First-principles data

With PET-OMAD-S (machine-learned potential), we obtain for Zr2Rh2Au in P4/mbm, no. 127 a softest optical mode frequency at q = 0 (negative if unstable) of 61.99 1/cm.
With DFT (r2SCAN), we obtain for the (111) surface of NpO2 in Fm-3m (12.3 Å film) a conduction band minimum below the vacuum level of 3.6 eV.
With r2SCAN+rVV10, we obtain for zirconium-site yttrium in ZrRuI6 in P31m, no. 157 (1 of 6 replaced) (remark: doubtful: it includes the strain energy of another functional's geometry) an energy of substitution of -0.7 eV.
With hybrid DFT (HSE06), we obtain for a (10-10)-oriented surface of La3MnGa3Ge2 in P-62m, no. 189 (12.4 Å slab) (remark: not the ground state) a theoretical bandgap of 0.0 eV.
Calculations on NbW3S6Se2 in P-6m2 with r2SCAN+rVV10 yield a DOS near EF (about ±0.4 eV) of 0.213 states/eV per atom.
Calculations on a neutral silver antisite on the palladium site (next to 4 Ag and 8 Pd) in Pd6NiAg in P4/mmm, no. 123 (32-atom supercell) with HISS (remark: doubtful: the cells may be in different spin or electronic states, so their differences needn't come from the stated change) yield a DOS near EF (about ±0.4 eV) of 0.379 states/eV per atom, a spin polarisation in the vicinity of the Fermi level of -47.99 %, a total magnetic moment per cell of 12.49 Bohr magnetons and a maximum local spin moment of 1.632 Bohr magnetons.
With r2SCAN+rVV10, we obtain for Rb2NbI6 in Fm-3m, no. 225 a theoretical bandgap of 0.0 eV.
With hybrid DFT (HSE06), we obtain for a (11-20)-oriented surface of TiNbCAs in P-3m1, no. 164 (6.5 Å slab) a workfunction of 4.2 eV.
Calculations on KLiMnCl6 in P312 with PBEsol+DMFT yield a maximum PM-phase persistent d-shell moment of 3.226 Bohr magnetons and a largest unscreened (instantaneous) d-shell local moment of 3.436 Bohr magnetons.
With r2SCAN+rVV10, we obtain for Cr3Mn4 in I4/mmm, no. 139 a volume per atom of 11 Å³/atom.
With r2SCAN+D3(BJ)-ATM, we obtain for an ultrathin sheet of Hf4ZrSTe9 in Cm, no. 8 (1 monolayer) a workfunction of 4.9 eV.
Calculations on a (110)-oriented surface of Rb2MgCdF6 in Fm-3m, no. 225 (11.9 Å slab) with BLYP+D3(BJ) yield an ionisation energy of 6.5 eV.
With hybrid DFT (HSE06), we obtain for a (100)-oriented film of V6Mo (thickness ≈ 9 Å, indexed as {332} in the underlying cubic cell, Ta substituted for the outermost V) a theoretical bandgap of 0.0 eV.
With PET-OMat-S (machine-learned potential), we obtain for the (101) surface of CoAuSn4 in P4/mmm (11.1 Å film) a surface energy γ of 0.4 J/m^2.
With PET-OMat-S (machine-learned potential), we obtain for a neutral lanthanum vacancy (14-fold site) in La5SnGe2 in Fmmm, no. 69 (32-atom cell, μi = μi(pure element)) a formation energy of 1.2 eV.
With DFT (PBEsol), we obtain for a (001)-oriented surface of Sc5BiSe4 in Immm, no. 71 (9.7 Å slab) a surface energy γ of 0.9 J/m^2.
With DFT (r2SCAN), we obtain for Na substituting for Ba in rhombohedral BaBiO3 in R-3 (1 in 6) an energy of substitution of 3.9 eV.
Calculations on the (100) surface of Au2Cu2Sn in P4/mbm (13.8 Å film) with hybrid DFT (HSE06) (remark: doubtful: it includes the strain energy of another functional's geometry) yield a surface energy γ of 0.9 J/m^2.
With DFT (r2SCAN), we obtain for sulfur-site bromine (site 1 of 2) in La4PtSeS2 in P2/m, no. 10 (1 of 8 replaced) an energy of substitution of 1.5 eV.
Calculations on AgTaO3 (silver tantalate) in R-3c, no. 167 with DFT (r2SCAN) yield a unit-cell edge length a of 5.526 Å and a length of lattice vector c of 13.79 Å.
With HISS, we obtain for a (10-10)-oriented surface of Sr2MgS3 in P-3m1, no. 164 (14.0 Å slab) a theoretical bandgap of 2.9 eV.
With PBEsol+SOC, we obtain for palladium-site indium in Co3Pd2 in P63/mmc, no. 194 (with 25% indium) a DOS near EF (about ±0.4 eV) of 1.090 states/eV per atom, a total magnetic moment per cell of 11.28 Bohr magnetons, a maximum local spin moment of 1.930 Bohr magnetons and a largest orbital moment magnitude on any atom of 0.103 Bohr magnetons.
With hybrid DFT (HSE06), we obtain for a (100)-oriented surface of Pt6Ni2Al in C2/m, no. 12 (8.1 Å slab) a net magnetization of 0.4 μB/atom.
Calculations on ScAl2Si2 in P-3m1, no. 164 with PET-OMAD-S (machine-learned potential) (remark: without LO-TO splitting) yield a highest-frequency Γ mode without LO–TO splitting of 396 1/cm.